Calculated properties

At the GGA-PBEsol level, Sc4S5Se (space group C2/m, No. 12) shows a volume of 21.4 Å³ per atom.
At the vdW-DF3-opt2 level, Zr4NiBi2(1 0 1) (space group I4/mcm, No. 140) (film thickness 11.5 Å) shows a density of states within about 0.2 eV of the Fermi level of 1.040 states/eV per atom.
According to r2SCAN+SOC, the (10-10) surface of Rb2NaP (space group P63/mmc) (13.7 Å film) (remark: doubtful: it includes the strain energy of another functional's geometry) has a surface energy of 0.45 J/m².
At the HSE level, the (100) surface of Sc2Cu2Zn3 (space group C2/m) (12.5 Å film) shows a work function of 3.38 eV.
According to PET-OMat-S (machine-learned potential), a neutral zinc vacancy (V_Zn) (site 3 of 3) in Sr2Zn4GaSn3 (space group P-4m2, No. 115) (vs. pure elements, 30 atoms/cell) has a formation energy of 0.54 eV.
According to r2SCAN+rVV10, an iron-for-calcium substitution (Fe_Ca) (site 1 of 2) in Ca3V2O8 (space group C2/m, No. 12) (1-in-12 replacement) (remark: doubtful: it includes the strain energy of another functional's geometry) has a substitution energy of 5.59 eV.
According to HSE, a platinum-for-copper substitution (Pt_Cu) in CuBC4N4 (space group P-43m, No. 215) (1-in-4 replacement) has a substitution energy of 2.43 eV.
According to GGA-PBEsol, Sc3RhGa3Si2 (space group P-62m, No. 189) has a density of states within about 0.2 eV of the Fermi level of 0.307 states/eV per atom, a shear modulus (Hill average) of 77.21 GPa, a Young's modulus (Hill average) of 190.5 GPa, an elastic constant C11 of 202.6 GPa, an elastic constant C12 of 66.48 GPa and an elastic constant C13 of 81.53 GPa.